Compound  Space group  System  Theory  Remark  Result
TaFeS4  No. 187  -  r2SCAN meta-GGA  -  computed VBM–CBM gap 0.00 eV
Zr6CoAl2  P-62m  +1.5% uniaxial strain along [11-20]  PET-OMat-S (machine-learned potential)  -  E_strain 1.543 meV/atom; uniaxial stress (tension positive) 1.645 GPa
PtTi2ZrSi4  No. 6  (001) biaxial strain, ε = -1.5%  WC  -  density of states N(E) averaged over approximately EF ± 0.2 eV 0.541 states/eV per atom
ordered Sn0.25Si0.75  No. 115  constrained to the GeSi3 lattice  MACE-MPA-0 (machine-learned potential)  without LO-TO splitting  ω_max(Γ) 514 cm-1
AlBN2  P3m1  +4.5% biaxial strain in the (0001) plane  PW91  -  E_strain 51.53 meV/atom; half-trace of the in-plane stress tensor (compression negative) 20.01 GPa
Fe3CoPt3Ni5  Pmmm  +2.25% shear strain between [001] and [100]  DFT (PBE)  -  net magnetization 1.25 Bohr magnetons per atom
HfPbBa2O6  No. 123  -  SevenNet-0 (machine-learned potential)  -  volume 15.6 A^3/atom
Co3Pt3Nb2  No. 115  -  DFT (PBEsol)  -  volume 13.6 A^3/atom
RbLaS2  R-3m  +2.4% biaxial strain in the (10-10) plane  DFT (PBEsol)  -  lowest optical phonon frequency at Γ (imaginary shown as negative) 60.07 cm-1; orientationally averaged electronic relative permittivity εr,∞ 4.747; n∞ (orientational average) 2.179
Li2La2Ti3O10  I4/mmm  +1% biaxial strain in the (110) plane  PET-OMat-S (machine-learned potential)  -  E_strain 1.695 meV/atom; half-trace of the in-plane stress tensor (compression negative) 2.255 GPa
ZrPbS3  No. 99  -  SCAN  doubtful  conduction-band effective mass 0.50 m_0
SbAlPAs  P3m1  -  PBE+D3  doubtful: it includes the strain energy of another functional's geometry  formation energy from the elements -0.09 eV per atom
WReSeTe3  P3m1  -  rev-vdW-DF2  -  formation energy from the elements 0.02 eV per atom
Hf4PbSrBa2O12  No. 139  [100] axis strained uniaxially by -1.6%  r2SCAN meta-GGA  -  E_strain 3.006 meV/atom; uniaxial stress (tension positive) -4.202 GPa
YGaN2  No. 160  -  PBE0@PBE  -  computed VBM–CBM gap 2.83 eV
Sn4C3Ge  No. 160  (0001) biaxial strain, ε = +1.6%  DFT-LDA  -  density of states N(E) averaged over approximately EF ± 0.2 eV 0.119 states/eV per atom; half-trace of the in-plane stress tensor (compression negative) 3.126 GPa